Calculations on gaseous InMe2(SMe) (name: (methanethiolato)dimethylindium) with ωB97M-V//ωB97X-D3(BJ) yield an In 5p AO contribution to the excess-electron MO (optimized anion) of 42 %, an In 5s AO contribution to the excess-electron MO (optimized anion) of 22 %, a C 2p AO contribution to the excess-electron MO (optimized anion) of 10 %, a S 3p AO contribution to the excess-electron MO (optimized anion) of 8 %, a H 1s AO contribution to the excess-electron MO (optimized anion) of 4 % and an added-electron orbital character not attributable to occupied free-atom shells (geometry-optimized anion) of 9 %.